Within PBEsol, harmonic, Re3Ni (space group Pm-3m, No. 221) (element: Ni) is found to have a 1D u_rms (Ni, 298 K, PBEsol) of 0.059 Å.